{"compound": "InP", "space_group": "F-43m", "system": "Al on In's site at the intrinsic stacking fault on (111), charge 0, relative to its site in the bulk", "method": "PBEsol on rescaled r2SCAN geometries (VASP)", "remark": "not checked against measurements", "site energy (0.4 Å from the fault's middle towards the cation face, in hexagonal stacking) [eV]": 0.009, "site energy (3.0 Å from the fault's middle towards the anion face, in hexagonal stacking) [eV]": 0.014, "site energy (3.9 Å from the fault's middle towards the cation face, in cubic stacking) [eV]": -0.005}
{"compound": "reaction EtCpH* → (EtCp)* + H* on Ni-terminated δ-Ni2Si(100) (axes b < a < c)", "system": "EtCpH: 1-ethylcyclopentadiene", "method": "RPBE//rev-vdW-DF2", "remark": "not checked against measurements", "reaction energy (each species adsorbed separately) [eV]": 0.23}
{"compound": "amorphous indium gallium zinc oxide with an atomic ratio of In:Ga:Zn = 1:1:4", "system": "O atom (bonded to 2 In, 1 Ga and 1 Zn; to 1 In, 1 Ga and 2 Zn without the defect; 2.71 Å from the defect) at interstitial H (charge +1; as a hydroxyl; nearest metals Zn at 2.5 Å, In at 2.6 Å, Ga at 2.7 Å, In at 2.8 Å and Zn at 2.9 Å)", "method": "DFT-r2SCAN", "remark": "not checked against measurements; a learned potential made the glass; without the cell's charged background, about 0.2 eV higher per unit of positive charge; with the core hole its sign may differ", "initial-state O 1s binding-energy shift (relative to its element's mean in the defect-free film) [eV]": 0.29, "initial-state O 1s binding-energy shift (relative to the same atom without the defect) [eV]": 0.21}
{"compound": "a-InGaZnO₄ obtained at a quenching rate of 3 K ps⁻¹", "system": "O atom (bonded to 1 In, 1 Ga and 1 Zn; 2.39 Å from the defect) at an O vacancy holding one H (charge -1; as H on metal; the missing O was bonded to 2 Ga and 2 Zn; nearest metals Zn at 1.3 Å, Zn at 1.6 Å, Ga at 2.3 Å, In at 2.8 Å and Ga at 3.2 Å)", "method": "HSE06 on r2SCAN geometries", "remark": "such values missed their lab check; a learned potential made the glass; it may ionize in a larger cell; metals trap two of the electrons, and in HSE06 such forms are almost never as stable as charge +1", "quadrupole coupling C_Q of ¹⁷O [MHz]": -4.08}
{"compound": "amorphous In-Ga-Zn oxide (In:Ga:Zn = 2:1:1)", "system": "O atom (bonded to 1 In, 1 Ga and 2 Zn; 3.46 Å from the defect) at interstitial H (charge +1; as a hydroxyl; nearest metals Zn at 2.5 Å, Ga at 2.5 Å, In at 2.6 Å, Ga at 2.7 Å and In at 2.8 Å)", "method": "HSE06 on r2SCAN geometries", "remark": "such values missed their lab check; a learned potential made the glass", "quadrupole coupling C_Q of ¹⁷O [MHz]": 3.21}
{"compound": "a free-standing (110) film of 6 cation layers cut from tetragonal (P42/nmc) HfO2", "system": "indexed on a 3.6 × 3.6 × 5.2 Å cell, at -3% biaxial strain, bare", "method": "r2SCAN+rVV10", "remark": "not checked against measurements; it may have no barrier to the lower form; only metastable", "spacing between cation layers 1 and 2 (counted from the surface, mean of both faces) [Å]": 2.628, "spacing between cation layers 2 and 3 (counted from the surface, mean of both faces) [Å]": 2.583, "spacing between cation layers 3 and 4 (counted from the surface, mean of both faces) [Å]": 2.564}
{"compound": "clean Cu(111)", "system": "reaction Ru(tmm)(CO)3 → Ru(tmm)(CO)2* + CO* (Ru(tmm)(CO)3 = tricarbonyl(trimethylenemethane)ruthenium) at a full inhibitor layer of iodoethane (bound by EtI → C2H5* + I*; 2.7 per nm²), 1.48 nm² cell", "method": "rev-vdW-DF2//r2SCAN+rVV10", "remark": "not checked against measurements; from a constrained structure, not a true saddle", "transition-state energy (relative to the separated reactants) [eV]": 1.13, "activation barrier (from the adsorbed state) [eV]": 1.48, "shift of the transition-state energy by the inhibitor (inhibited less uninhibited surface, each at its best site) [eV]": 1.20}
{"compound": "Si₃Ge (P-4m2) containing 1.5×10²¹ Te atoms/cm³ in place of 12.5% of the Ge atoms", "system": "ordered alloy, periodic array of neutral dopants, at the undoped r2SCAN lattice, no spin-orbit coupling", "method": "TASK on r2SCAN geometries", "remark": "not checked against measurements", "dopant scattering potential for electrons (rms matrix element times cell volume, between states 1.14 Å⁻¹ apart and 0.20 eV from the band edge) [eV Å³]": 190}
{"compound": "MoF₆* dissociation to MoF₅* + F* over the hexagonal MoSi₂(10-11) surface with Si termination", "method": "harmonic transition-state theory on r2SCAN+rVV10//rev-vdW-DF2", "remark": "the same calculation in rev-vdW-DF2 missed its lab check on barriers; the surface itself rearranges", "log10 of the forward rate constant in s⁻¹ (200 °C)": 3.9, "log10 of the forward rate constant in s⁻¹ (300 °C)": 5.2, "log10 of the forward rate constant in s⁻¹ (400 °C)": 6.2, "log10 of the backward rate constant in s⁻¹ (300 °C, per site at unit coverages)": -1.5, "log10 of the reaction probability per collision from the gas (300 °C)": 0.0}
{"compound": "HCOO adsorbed on Mo(110) precovered with 8.9 Cl per nm²", "system": "1.12 nm² cell", "method": "RPBE//rev-vdW-DF2", "remark": "the same calculation in rev-vdW-DF2 missed its lab check on clean surfaces; the layer rearranges into a higher form than its reference, and a lower one may exist", "formation energy (against H2O(g), CH4(g) and H2(g)) [eV]": 3.02, "change in adsorption energy from the clean surface (positive if weaker) [eV]": 2.04}
{"compound": "vapor-phase elimination of atomic H from AlH₃ to give AlH₂", "method": "r2SCAN-D4//ωB97X-D3(BJ)", "remark": "not checked against measurements", "bond dissociation energy at 0 K [eV]": 3.41}
{"compound": "diamond cubic silicon", "system": "Tiᵢ, charge +1, spin 3/2, about Td symmetry, nucleus: Si with 4 Si at 2.35 to 2.42 Å and 1 Ti at 2.77 Å, 2.77 Å from the atom with the most spin, mean of 6 alike", "method": "PBEsol on HSE06 geometries", "remark": "the isotropic part lacks core polarization", "isotropic ²⁹Si hyperfine coupling a [MHz]": 0.09, "axial ²⁹Si hyperfine coupling b (A∥ = a + 2b) [MHz]": -3.03}